Formula, System, Theory, Remark, Result
Sb₂Te (0001)/ScAl₃ (111), -, r2SCAN+rVV10, -, work per unit area to separate the interface into two free surfaces 0.87 J m-2; shortest interatomic distance across the interface 2.79 angstrom; contact potential difference Φ(Sb₂Te) − Φ(ScAl₃) 0.09 eV
"crystalline Tc deposited on a-ZrO₂, with 2 interfacial O atoms per nm²", -, r²SCAN, a learned potential made the glass; this method failed its lab check, effective work function 4.386 eV
AlP (110) on a La₂Hf₂O₇ (110) substrate, -, r2SCAN+rVV10 with HSE06 band edges, -, VBO (AlP − La₂Hf₂O₇) 2.17 eV; CBO (AlP − La₂Hf₂O₇) -1.47 eV
Pt3Te4 on 6H-SiC(000-1), -, r2SCAN with HSE06 band edges, this method failed its lab check, n-SBH 1.31 eV; p-SBH 1.60 eV
Na₂PtO₂ (011)/Ca₃BN₃ (110), -, r2SCAN+rVV10, -, work per unit area to separate the interface into two free surfaces 0.78 J m-2; shortest interatomic distance across the interface 2.43 angstrom; interface dipole -1.65 eV
ZrGa2 on β-Ga2O3(100), -, r2SCAN with HSE06 band edges, this method failed its lab check, n-SBH 0.09 eV; p-SBH 4.10 eV
Se incorporated on Ge or Si sites at the boundary between the Ge layer and the underlying Si(001), 1.69×10¹⁴ per cm², r²SCAN, -, "energy difference ΔE for Si-site substitution in bulk-like Si, measured from the main interface site -0.02 eV; energy at the substitutional site in the sixth Si atomic layer relative to the main interface site -0.01 eV; energy at the substitutional site in the third Si atomic layer relative to the main interface site 0.01 eV; energy change on moving the impurity from the main interface site to a substitutional site in the second atomic layer of Si 0.10 eV; energy difference ΔE for Si-site substitution in the first Si atomic layer, measured from the main interface site 0.00 eV; energy change on moving the impurity from the main interface site to a substitutional site in the second atomic layer of Ge 0.07 eV"
As₂Te₃ (001) on a Cu₂CdGeS₄ (010) substrate, -, r2SCAN+rVV10 with HSE06 band edges, -, VBO (As₂Te₃ − Cu₂CdGeS₄) 0.81 eV; CBO (As₂Te₃ − Cu₂CdGeS₄) -0.23 eV
TiAlN₂ (001) [rock salt (100)]/CdP₂ (100), -, r2SCAN+rVV10, this method failed a lab check: work of separation, work per unit area to separate the interface into two free surfaces 1.00 J m-2
cubic perovskite-type SrVO₃ (110) covered by Sb (0001), -, r2SCAN+rVV10, -, "reversible work per unit area to separate the interface into two free surfaces 0.40 J m-2; min(W_sep, 2γ_metal) 0.40 J m-2; interfacial distance 2.46 angstrom"
"AlGaAs₂ (112) [zincblende (110)] on an AlInP₂ (112) [zincblende (110)] substrate, fit 2", -, r2SCAN+rVV10 with HSE06 band edges, not checked against measurements, VBO (AlGaAs₂ − AlInP₂) 0.45 eV; CBO (AlGaAs₂ − AlInP₂) 0.01 eV
FeAs₂ (010)/Bi₂Al₄O₉ (010), -, r2SCAN+rVV10, -, work per unit area to separate the interface into two free surfaces 0.37 J m-2; shortest interatomic distance across the interface 1.72 angstrom; interface dipole 0.96 eV
Zr₃La deposited on a-SiO₂, -, r²SCAN, a learned potential made the glass, effective work function 3.294 eV; vacuum work function of the electrode cleaved from the insulator 2.644 eV; rigid work of separation 2.295 J m-2
film of Y₃Si₅ on AlGaSb₂ (110), -, r2SCAN with HSE06 band edges, this method failed a lab check: a barrier's change between two contacts on one III–V crystal; this method failed a lab check: a barrier's change between two nitrides or other such compounds on Si or Ge, n-SBH 0.58 eV; p-SBH 0.27 eV
Hf₅Te₄ (100)/tetragonal PbTiO₃ (100) stack, -, r2SCAN+rVV10 with HSE06 band edges, this method failed a lab check: a barrier's change between two metals on one substrate, n-SBH 0.33 eV; p-SBH 2.53 eV
Al in place of Ge at the interface of NiGe(010) on Ge(001), 1.55×10¹⁴ per cm², r²SCAN, the Fermi level reaches a band edge; a lone dopant may differ; an idealized interface; this method failed its lab check, n-SBH shift relative to the undoped interface 0.02 eV
CaTe (100)/B₂O₃ (011̄1), -, r2SCAN+rVV10, -, work per unit area to separate the interface into two free surfaces 0.44 J m-2; shortest interatomic distance across the interface 2.40 angstrom; interface dipole -0.26 eV
AlAs (110) on a CuGaSe₂ (110) substrate, -, HSE, this method missed its lab check, CBO (AlAs − CuGaSe₂) 0.53 eV
film of YSe on SiGe (110), -, r²SCAN, -, interface energy per unit area 0.39 J m-2
ZnSe/Zn₀.₃₁₂₅Cd₀.₆₈₇₅S₀.₇₅Se₀.₂₅ interface on a (001) ZnSe substrate, -, HSE06 + SOC, -, CBO (Zn₀.₃₁₂₅Cd₀.₆₈₇₅S₀.₇₅Se₀.₂₅ − ZnSe) -0.628 eV; VBO (ZnSe − Zn₀.₃₁₂₅Cd₀.₆₈₇₅S₀.₇₅Se₀.₂₅) 0.363 eV; calculated Eg(ZnSe) 2.323 eV; calculated Eg(Zn₀.₃₁₂₅Cd₀.₆₈₇₅S₀.₇₅Se₀.₂₅) 2.059 eV
film of ScGa on InP (001), -, r2SCAN with HSE06 band edges, this method failed its lab check, n-SBH 0.22 eV; p-SBH 1.12 eV
Nb₃Al₂C (110)/cubic HfO₂ (110), -, r2SCAN+rVV10, -, shortest interatomic distance across the interface 1.81 angstrom; interface dipole 1.90 eV
Ta(110) on Ta-ended TaN(10−12) (tungsten carbide structure), -, r2SCAN+rVV10, this method failed its lab check, "reversible work per unit area to separate the interface into two free surfaces 4.08 J m-2; min(W_sep, 2γ_metal) 4.08 J m-2; equilibrium wetting angle θeq 65 deg"
film of PdBi₂ on Ge (001), -, r2SCAN with HSE06 band edges, this method failed its lab check, n-SBH 0.62 eV; p-SBH 0.04 eV